Calculated properties

1. rock-salt SnSe [Fm-3m], (110) surface, 10.5 Å film: optB88-vdW workfunction 4.4 eV; vs experiment: SnSe (Pnma): work function = 3.9 eV
2. UMn4P2(1 0 0) surface [P42/mnm], 10.4 Å film: hybrid DFT (HSE06) (remark: doubtful) workfunction 4.7 eV
3. BaRhPdSb2, (100)-oriented film, about 9 Å thick (on the ordered crystal's own axes): DFT (LDA) workfunction 4.1 eV
4. InAu2Sb(11-20) surface [P-6m2], 4.3 Å film: MS-B86bl workfunction 4.2 eV
5. Cr3CoTe8 [C2/m], two-dimensional (2D) nanosheet, 1 layer: r2SCAN+rVV10 workfunction 5.4 eV
6. Pd7SnP2 [Fmmm], (110) surface, 5.9 Å film: BEEF-vdW workfunction 4.7 eV
7. TiAl(0 1 0) surface [Pmma], 5.8 Å film: mBEEF workfunction 4.1 eV
8. AuGaTe3(0 0 1) surface [P-1], 12.5 Å film: DFT (PBEsol) (remark: doubtful) workfunction 4.9 eV
9. Y5Sn3 [I4/mcm], (100) surface, 11.9 Å film: hybrid DFT (HSE06) workfunction 3.6 eV
10. ZrTa2WC4(11-20) surface [R3m], 6.3 Å film: DFT (r2SCAN) workfunction 3.8 eV
11. Ta3W4Mo2 [P-3m1], (0001) surface, 16.5 Å film: DFT (r2SCAN) workfunction 3.7 eV
12. Nb3Se4(0001) surface [P63/m], 8.6 Å film: MS0 workfunction 4.3 eV
13. Ir7Rh3(0 1 0) surface [C2/m], 5.7 Å film: HSE03 workfunction 5.3 eV
14. Hf2TaMoSi2(1 1 0) surface [Pmc21], 9.7 Å film: HISS workfunction 3.1 eV
15. Ca2NiCuSn4(0 1 0) surface [Amm2], 4.4 Å film: DFT (r2SCAN) (remark: doubtful) workfunction 3.5 eV
16. YScRuAg(1 1 0) surface [P4mm], 7.0 Å film: DFT (PBEsol) workfunction 3.7 eV